PBEsol gives neutral antisite Ga on the Al sublattice (Ga_Al) (site 1 of 3) in GaAl3B2N6 in Cm (36-atom cell, from the pure elements) a formation enthalpy of 1.76 eV.
rVV10 predicts that a neutral Ge-site vacancy (V_Ge) (site 4 of 4) in SnGe4SeTe4 in Cm (30-atom cell, from the pure elements) has a formation enthalpy of 0.94 eV.
PBE gives neutral interstitial H (H_i) in rutile hafnium dioxide in P4_2/mnm (24-atom cell, O-rich) (remark: doubtful: it includes the strain energy of another functional's geometry) a formation enthalpy of 2.59 eV.
r2SCAN gives the neutral O self-interstitial (O_i) in beta′-molybdic oxide (32-atom cell, Mo-rich) a formation enthalpy of 4.52 eV.